First-principles data

Formula; Symmetry; Case; Functional; Remark; Theoretical lowest direct bandgap [eV]
ZnO; -; two-dimensional crystal; HSE06@PBE; -; 4.713
GeSi9; I-4; -2.4% biaxial strain in the (001) plane; HSEsol; -; 1.406
IrCo3Si4; R3; +3% shear strain between [0001] and [1-100]; HSE06; doubtful: the step to a band edge, which was taken from another method's bands, may not hold here; 0.243
Rb3AuO2; R-3c; -; HSE06@PBE; -; 3.347
trigonal AlGa2As3; P3m1, #156; -; BLYP; -; 0.658
matlockite-type CaHBr; -; -; PBE+D3; -; 3.994
monoclinic CaGa4O7; C2/c, #15; biaxially strained by +2% in the (001) plane, cell otherwise fixed; HSE06@PBE; -; 3.925
rhombohedral Li2GeMoO6; R-3, #148; +1.5% [11-20]/[1-100] shear strain; PBEsol; -; 2.559